formula & space group & case & method & remark & result \\
\hline
amorphous InGaZnO$_{4}$ (a-InGaZnO$_{4}$) & - & Ga atom (neighbours O at 1.86, 1.88, 1.95, 2.01 and 2.02 Å; nearest metal Zn at 2.79 Å; 2.38 Å from the defect) at an O vacancy (charge +2; the missing O was bonded to 1 In, 2 Ga and 1 Zn; nearest metals In at 2.3 Å, Zn at 2.3 Å, Ga at 2.4 Å, Ga at 2.7 Å and Ga at 2.9 Å) & r2SCAN & such values missed their lab check; a learned potential made the glass; includes a lasting rearrangement of the glass & quadrupole coupling C_Q of ⁷¹Ga 13.0 MHz; field-gradient asymmetry η 0.75 \\
unsupported 5-cation-layer (111) slab cleaved from ferroelectric o-HfO$_{2}$ (Pca21) & - & P ∥ c, 1 NH$_{3}$(ads) per face, 45 Å² cell & r2SCAN+rVV10 & not checked against measurements & spacing between cation layers 1 and 2 (counted from the polarization's positive face) 2.933 Å; spacing between cation layers 2 and 3 (counted from the polarization's positive face) 2.959 Å; spacing between cation layers 3 and 4 (counted from the polarization's positive face) 2.961 Å; spacing between cation layers 4 and 5 (counted from the polarization's positive face) 2.947 Å \\
Zr5Ni4Al & P4/m & r2SCAN structure & PBEsol & - & ballistic conductance per area (across the (001) plane) 0.484 ×10¹⁵ S/m²; ballistic conductance per area (across the (100) plane) 0.312 ×10¹⁵ S/m²; ballistic conductance per area (across the (110) plane) 0.318 ×10¹⁵ S/m²; ballistic conductance per area (across the (101) plane) 0.468 ×10¹⁵ S/m²; ballistic conductance per area (across the (111) plane) 0.453 ×10¹⁵ S/m² \\
NH$_{3}$* + Br* → NH$_{2}$* + HBr* on Mo(321) & - & - & r2SCAN+rVV10//rev-vdW-DF2 & the same calculation in rev-vdW-DF2 missed its lab check; only an estimate, as no saddle converged & activation barrier from the separately adsorbed reactants 1.69 eV \\
pristine Rh(111) & - & C atom (bonded to H and 2 C, and to Rh of the surface; one of 4 alike) of intact adsorbed benzotriazole, adsorption density 1.01 nm⁻² & PBEsol ΔSCF on r2SCAN+rVV10 geometries & its lab check passed, but had no case like this & core-level C 1s binding energy (from the Fermi level, calibrated to one measured line) 284.47 eV \\
AlB2-type B$_{2}$Hf & - & structure optimized with r2SCAN & LAK + Boltzmann transport with a constant mean free path & the same calculation in r2SCAN missed its lab check & apparent carrier density from the size of the mean Hall coefficient at 295 K 0.461 ×10²² cm⁻³; Hall mobility at 295 K per nm of mean free path 6.39 cm²/(V s) \\
the gas-phase dissociation MoHCl⁻ → MoH + Cl⁻ & - & - & ωB97M-V//ωB97X-D3(BJ) & not checked against measurements & dissociation energy at 0 K 2.12 eV \\
Si(110) surface with all other sites capped by H & - & band of the bend of SiH bonded to Ge and two Si (2 modes per cell) at the reacting site before the step Cl* + H* → HCl(g) (at two bonded surface atoms (Ge-Cl and Ge-H)), lateral cell size 1.3 nm² & rev-vdW-DF2 & - & harmonic wavenumber (intensity-weighted mean) 601 cm-1 \\
gas-phase ligand exchange Sc(N(CH3)2)3 + AlH3 → ScH(N(CH3)2)2 + AlH2(N(CH3)2) & - & - & ωB97X-D3(BJ) & - & Sc-H distance (new bond in the first product) 1.87 Å; Sc-H Mayer bond order (new bond in the first product) 0.95; Hirshfeld charge on the Sc in the first product 0.64 e; Al-N distance (new bond in the second product) 1.77 Å; Al-N Mayer bond order (new bond in the second product) 1.20; Hirshfeld charge on the Al in the second product 0.49 e \\
low quartz (O$_{2}$Si) & - & boron replacing silicon paired with tin replacing silicon, charge 0, spin 1/2, about C1 symmetry, nucleus: Si with 4 O at 1.61 to 1.63 Å, 3.86 Å from the atom with the most spin & DD-PBE0 on HSE06 geometries & - & net spin on the atom (in its Voronoi cell) -0.001 electrons \\
(Zn, Hf)-codoped w-GaN with Zn on 16.7% and Hf on 16.7% of cation sites & - & (0001) film, -2% biaxial strain, one Ga$_{32}$Zn$_{8}$Hf$_{8}$N$_{48}$ SQS, single-domain & r2SCAN+rVV10 & - & clamped-ion piezoelectric constant e33 -1.01 C/m²; internal-strain part of the piezoelectric constant e33 1.97 C/m²; clamped-ion elastic constant C33 436 GPa \\
SrTiO$_{3}$ perovskite (1 Sc replacing Ti, 1 H interstitial, 8-f.u. cell) & - & stress-free P1 structure, lowest-energy arrangement identified & DD-PBE0 on r2SCAN+rVV10 geometries & not checked against measurements & calculated band gap 3.54 eV \\
CH$_{3}$I_ads → CH$_{3}$_ads + I_ads on silicon-terminated NiSi$_{2}$(111) & - & - & harmonic transition-state theory on RPBE//rev-vdW-DF2 & the reactant is unbound in this method, so this means little & log10 of the forward rate constant in s⁻¹ (200 °C) 4.0; log10 of the forward rate constant in s⁻¹ (300 °C) 5.4; log10 of the forward rate constant in s⁻¹ (400 °C) 6.3 \\
substrate-free Hf$_{0.5}$Zr$_{0.5}$O$_{2}$ film 5 cation layers thick, cut parallel to the (111) plane of the monoclinic P21/c crystal & - & interleaved Hf and Zr planes, both faces modified with 4 NH-for-O replacement(s) each per 49 Å² cell & r2SCAN on r2SCAN+rVV10 geometries & not checked against measurements & surface energy (mean of both faces, relative to the crystal and free NH3 and H2O at 0 K) 2.88 J/m2; energy relative to the bulk monoclinic (P21/c) phase and free NH3 and H2O at 0 K 880.4 meV per cation; energy change from the bare film (per O replaced by NH, taking up NH3 and giving off H2O, negative if favorable) 1.123 eV \\
Ta2N & P-31m & Ti on Ta's site, rich limits set by the pure elements or spontaneous vacancies, ignoring other compounds & PBEsol on r2SCAN geometries & not checked against measurements & solution energy (Ta-rich, Ti from bulk Ti) -0.88 eV; solution energy (N-rich, Ti from bulk Ti) -2.46 eV \\
amorphous MoO$_{3}$ with 4.1 OH/nm² (model of the native oxide on Mo) & - & reaction O-[C3H9Si]* + Hf(NMe2)4 → O-Hf(NMe2)3* + [C3H9Si]NMe2 (Hf(NMe2)4 = tetrakis(dimethylamido)hafnium) at a full inhibitor layer of (dimethylamino)trimethylsilane (bound by SiMe3(NMe2) + H* → SiC3H9* + C2H7N; 2.7 per nm²), less one molecule per cell,, 1.46 nm² supercell, gas pressure 10 Pa & transition-state theory on rev-vdW-DF2//r2SCAN+rVV10 & not checked against measurements; a structure isn't fully relaxed; from a constrained structure, not a true saddle; its electronic state is in doubt; may be too low, as electrons probably enter the slab's coarsely sampled conduction band; one patch of a glass that a learned potential made; with estimated vibrations & log10 of the net rate per site in s⁻¹, ignoring competing reactions (150 °C) -25.0; log10 of the net rate per site in s⁻¹, ignoring competing reactions (250 °C) -20.9; log10 of the net rate per site in s⁻¹, ignoring competing reactions (350 °C) -18.1 \\